Calculated properties

Compound; Space group; Case; Functional; Remark; Result; measured
lanthanum platinum antimonide (LaPtSb); #216; start: r²SCAN; GW (G0W0 from r²SCAN); -; calculated band gap Eg 0.62 eV; -
intermetallic ThNi5; #191; -; DFT-r2SCAN; -; calculated band gap Eg 0.00 eV; band gap = 0 eV (Haucke compound, a metal, no gap)
α-cadmium diphosphide; -; -; r²SCAN, at 0 K, by one route; -; spontaneous polarization Ps 28.6 μC/cm2; -
intermetallic MoPd4; #87; -; DFT-r2SCAN; -; calculated band gap Eg 0.00 eV; -
sodium hafnium hydride (Na2HfH6); #189; -; DFT-HSE06; -; calculated Eg^dir 5.10 eV; -
lanthanum diarsenide; #9; -; DFT-r2SCAN; -; ion-clamped dielectric constant (r²SCAN) 16.87; -
Zr4Cu3; P6/mmm; -; DFT-PBE; -; enthalpy of formation -0.08 eV/atom; -
δ′-Ti2N; I41/amd; -; DFT-r2SCAN; -; magnetic moment 0.00 Bohr magnetons per atom; -
Nb2Ga7C; R-3m; -; DFT-r2SCAN; -; "integrated solar absorptance A_sol of an optically flat surface 22 %; plasmonic figure of merit −ε′/ε″ at 532 nm 1.12; reflectance (532 nm) 80 %; T_vis (daylight, 10 nm thick film) 9 %; polarization-dependent reflectance difference (532 nm) 7 points"; -
B2 GaRh; -; -; phonons alone in r²SCAN, at 300 K; -; electron mean free path λ at 300 K (r2SCAN) 13.6 nm; -
calcium thallium nitride (Ca2TlN); #63; -; DFT-r2SCAN; -; room-temperature resistivity 104.6 uOhm cm; -
actinium copper antimonide (Ac3Cu3Sb4); #220; -; DFT-r2SCAN; without LO-TO splitting; highest optical phonon frequency at Γ 142 cm^-1; -
tantalum nickel germanide (Ta4NiGe); #97; -; DFT-r2SCAN; -; Fermi-level density of states 0.47 per eV per atom; -
ZrNF; R-3m; -; DFT-r2SCAN; -; "pressure derivative of the average refractive index (dn/dP) 2.20 10⁻³ per GPa; highest photoelastic stress coefficient 7.7 per TPa; max. AOFM for longitudinal acoustic waves 2.10 10⁻¹⁵ s³/kg; highest value of the Brillouin figure n⁷p²/(ρv) 181.8 10⁻⁹ m² s/kg"; -
NaAlTe2; I4/mcm; -; r²SCAN+rVV10; -; "lowest optical phonon frequency at Γ 62 cm^-1; ω_max(Γ) with LO–TO splitting 346 cm^-1"; -
CsAgAu2S2; C2/m; -; PBEsol, with the gap widened to HSE06's; -; "ion-clamped dielectric constant (Eg increased to the HSE06 value) 5.2; static dielectric constant ε0 with a scissor correction to the HSE06 gap 7.7"; -